First-principles data

crystal, space group, method, bulk modulus [GPa]
GdHf16Ta(CN2)9N18, P3m1, r²SCAN, 172
CsV7Cr2Sn7Sb4, Cmmm, r²SCAN+rVV10, 41
Sr2Ta2O7, Cmc21, r²SCAN, 125
PrYSiO4Te, Pbcm, r²SCAN, 113
Hf7N8, Fm-3m, r²SCAN, 251
Sc3AlO6, R3, r²SCAN, 198
NaTi2O4, Fd-3m, r²SCAN, 148
Cs16Ag7BiIn8Cl48, Fm-3m, r²SCAN, 30
ThPd5, P6/mmm, r²SCAN, 161
TbFe4P12, Im-3, r²SCAN, 167
IrPt3Sb4, P-3m1, r²SCAN, 145
Hf6BiTe, P4/mmm, r²SCAN, 115